Calculated properties

Formula & Case & Functional & Remark & Result \\
\hline
fcc gold & substitutional zinc atom (Zn$_{\mathrm{Au}}$) & DFT (r2SCAN) & the same calculation in PBEsol missed its lab check & elastic dipole P, with P$_{ij}$ = P δ$_{ij}$ (positive for expansion of the host) -3.1 eV \\
the reaction CH3O* → HCHO* + H* on Al/Ir-terminated IrAl(110) & - & optB88-vdW//rev-vdW-DF2 & not checked against measurements & reaction energy at infinite separation of the adsorbed species 0.15 eV \\